Calculated properties

According to GGA-PBE, orthorhombic WHfO5 in Pmn2_1 (+1% biaxial strain in the (010) plane) has a longest distance from Hf to its first shell of neighbours of 2.179 Å and a strain normal to the (010) plane of -0.504 %. According to r2SCAN+rVV10, hexagonal zinc germanium dinitride in P-6m2 (at 1.5 GPa) has a density of states within about 0.2 eV of the Fermi level of 0.349 states/eV per atom.